Calculated properties

According to one-shot HSE06 on r²SCAN+rVV10 orbitals and geometries, an unsupported ($\bar{1}$11) nanosheet comprising 6 cationic layers of m-HfO$_2$ (P21/c) (clean surfaces, 2 Sc substituting for Hf and 1 O vacancy per 44 Å² cell, dopants in the surface cation layer) (remark: not checked against measurements) has a solution energy (taking up bixbyite Sc2O3 and giving off monoclinic HfO2) of 0.074 eV per Sc.